crystal & case & theory & remark & diffusion barrier [eV] \\
\hline
cubic diamond (carbon) & Ge$_{\mathrm{i}}$ migration, path: the lowest for long-range travel, charge 0 & HSE & a change of spin could lower the barrier & 7.97 \\